At the mBJ level, polar orthorhombic zirconium(IV) oxide (+1.5% [010]/[100] shear strain) shows a directional harmonic mean hole mass ⟨1/mh*⟩⁻¹ of 2.173 m0.